Task: estimate the PET-OMat-S (machine-learned potential) result for TcRbF6 [Fm-3m] (+2% (110) biaxial strain) (remark: without LO-TO splitting).
Answer: highest zone-center phonon frequency 625 cm⁻¹

Task: estimate the DFT-PBEsol result for Ag2LiPd3O6 [P2/m].
Answer: volume 12.4 Å³ per atom

Task: estimate the r²SCAN+SOC result for PtVHf2 [P4/mmm].
Answer: density of states within about 0.2 eV of the Fermi level 1.002 states/eV per atom and mean Fermi velocity 3.567 10⁵ m/s

Task: estimate the hybrid DFT (HSE06) result for Al2Co [Cmcm].
Answer: calculated band gap 0.00 eV

Q: What does r²SCAN+D4 give for Ga4InAgTe2S2Se4 [P2]?
A: The energy of mixing from AgInGa4S4Se4 and AgInGa4Te4Se4 in the P-42m structure is -1.552 meV/atom.

Task: estimate the DFT (r2SCAN) result for FeB-type HfSi (shear strain of +3.38% between the [010] and [100] directions).
Answer: density of states within about 0.2 eV of the Fermi level 0.207 states/eV per atom, energy relative to the unstrained cell 9.218 meV/atom and shear stress 5.165 GPa

Q: What does DFT (r2SCAN) give for BiLaRb2S4 [P2/m] (at 4 GPa)?
A: The calculated band gap is 2.36 eV.

Q: What does r²SCAN+rVV10 give for FeCrTa2 [Fm-3m] (+2% (001) biaxial strain)?
A: The calculated band gap is 0.00 eV.